crystal  symmetry  theory  result
niobium tantalum ruthenium carbide (NbTaRuC)  P$\bar{6}$m2  PET-OMAD-S (machine-learned potential)  Hill shear modulus 93.87 GPa; Hill Young's modulus E$_H$ 250.2 GPa; elastic constant C$_{11}$ 416.7 GPa; elastic constant C$_{12}$ 140.0 GPa; elastic constant C$_{13}$ 168.2 GPa; elastic constant C$_{33}$ 459.7 GPa
intermetallic Zr$_4$Au  I4/mmm  EAM (force field)  Hill shear modulus 25.41 GPa; Hill Young's modulus E$_H$ 70.36 GPa; elastic constant C$_{11}$ 148.0 GPa; elastic constant C$_{12}$ 61.04 GPa; elastic constant C$_{13}$ 94.32 GPa; elastic constant C$_{33}$ 119.4 GPa
Sn$_3$S$_4$Se$_2$  P3m1  rVV10  Hill shear modulus 19.28 GPa; Hill Young's modulus E$_H$ 49.04 GPa; elastic constant C$_{11}$ 106.2 GPa; elastic constant C$_{12}$ 31.59 GPa; elastic constant C$_{13}$ 17.91 GPa
BaRaZrSnO$_6$  F$\bar{4}$3m  PET-MAD-S 1.6 (machine-learned potential)  Hill shear modulus 93.65 GPa; Hill Young's modulus E$_H$ 231.2 GPa; highest phonon frequency at q = 0 for the cell used in the calculation 728.7 cm-1; formation energy referenced to the Fm$\bar{3}$m phases of Ra$_2$ZrSnO$_6$ and Ba$_2$ZrSnO$_6$ -12.35 meV per atom; Voigt-Reuss-Hill Poisson ratio ν$_{VRH}$ 0.234; longitudinal sound velocity v$_l$ (polycrystalline) 5.991 km/s